Computed values

Cu₂HgSnSe₃S (space group Cm), Mg-for-Cu substitution (Mg_{Cu}), at the defect's most favorable μ limit by r²SCAN with HSE06 band edges => E_f(q = +1, EF = E_VBM) 0.05 eV, E_f(q = 0, EF = E_VBM) 0.45 eV